Simulation summary

NbSSe, sheet by DFT-PBEsol -> lowest zone-center optical phonon frequency (negative if imaginary) 160.2 cm-1
MoP (molybdenum phosphide) [P6<sub>3</sub>/mmc], +1% (0001) biaxial strain by DFT-PBEsol -> lowest zone-center optical phonon frequency (negative if imaginary) 177.3 cm-1